First-principles data

Q: What does r²SCAN with a full core hole give for an O atom (neighbours Ga at 1.90 Å (which has 4 O), Zn at 1.93 Å (3 O), Zn at 2.14 Å (4 O), In at 2.19 Å (5 O)) in amorphous InGaZnO4 (defect-free, quenched sample 1, 1 eV broadening, energy scale calibrated to ZnO's measured peak) (remark: such values missed their lab check; a learned potential made the glass)?
A: The rising-edge energy at 0.25 Mb in the O K-edge absorption spectrum is 532.57 eV, the O K-edge XAS intensity-weighted average energy (IWAE, 528–548 eV) is 538.66 eV, the photon energy of the 1st of 3 absorption maxima at the oxygen K edge is 534.5 eV, the O K-edge NEXAFS peak energy (2nd peak out of 3) is 541.2 eV and the energy of the 3rd of 3 absorption maxima at the oxygen K edge is 544.3 eV.

Task: estimate the r²SCAN with a full core hole result for an O atom (of a hydroxyl; neighbours In at 2.22 Å (which has 5 O), In at 2.26 Å (5 O), In at 2.27 Å (6 O); H at 1.002 Å; 1.0 Å from the defect) at interstitial H (charge +1; as a hydroxyl; nearest metals In at 2.5 Å, In at 2.6 Å, In at 2.7 Å, In at 2.8 Å and Zn at 2.9 Å) in a-In-Zn-O (cation ratio In:Zn = 5:1) (1 eV broadening, energy scale calibrated to ZnO's measured peak) (remark: such values missed their lab check; a learned potential made the glass).
Answer: rising-edge energy at 0.25 Mb in the O K-edge absorption spectrum 532.78 eV, O K-edge XAS intensity-weighted average energy (IWAE, 528–548 eV) 539.45 eV, photon energy of the 1st of 3 absorption maxima at the oxygen K edge 534.6 eV, O K-edge NEXAFS peak energy (2nd peak out of 3) 539.3 eV and energy of the 3rd of 3 absorption maxima at the oxygen K edge 546.7 eV

Q: What does r²SCAN with half a core hole give for the mean spectrum of 8 random O atoms in a-In-Ga-O (cation ratio In:Ga = 1:2) (defect-free, quenched sample 6, 1 eV broadening, energy scale calibrated to ZnO's measured peak) (remark: such values missed their lab check; a learned potential made the glass)?
A: The rising-edge energy at 0.25 Mb in the O K-edge absorption spectrum is 532.50 eV, the O K-edge XAS intensity-weighted average energy (IWAE, 528–548 eV) is 539.18 eV, the photon energy of the 1st of 2 absorption maxima at the oxygen K edge is 535.0 eV and the O K-edge NEXAFS peak energy (2nd peak out of 2) is 538.3 eV.

Q: What does r²SCAN with a full core hole give for an O atom (neighbours In at 2.00 Å (which has 5 O), In at 2.09 Å (5 O), In at 2.13 Å (6 O)) in a-In-Ga-O (cation ratio In:Ga = 2:1) (defect-free, quenched sample 7, 1 eV broadening, energy scale calibrated to ZnO's measured peak) (remark: such values missed their lab check; a learned potential made the glass)?
A: The rising-edge energy at 0.25 Mb in the O K-edge absorption spectrum is 531.44 eV, the O K-edge XAS intensity-weighted average energy (IWAE, 528–548 eV) is 538.47 eV, the photon energy of the 1st of 2 absorption maxima at the oxygen K edge is 533.3 eV and the O K-edge NEXAFS peak energy (2nd peak out of 2) is 537.9 eV.

Task: estimate the r²SCAN with half a core hole result for an O atom (neighbours Ga at 1.83 Å (which has 4 O), In at 2.07 Å (6 O), In at 2.21 Å (6 O)) in In-Ga-Zn oxide (amorphous, 2:3:1 metal atomic ratio) (defect-free, quenched sample 3, 1 eV broadening, energy scale calibrated to ZnO's measured peak) (remark: such values missed their lab check; a learned potential made the glass).
Answer: rising-edge energy at 0.25 Mb in the O K-edge absorption spectrum 531.66 eV, O K-edge XAS intensity-weighted average energy (IWAE, 528–548 eV) 538.93 eV, photon energy of the 1st of 3 absorption maxima at the oxygen K edge 533.3 eV, O K-edge NEXAFS peak energy (2nd peak out of 3) 538.7 eV and energy of the 3rd of 3 absorption maxima at the oxygen K edge 546.6 eV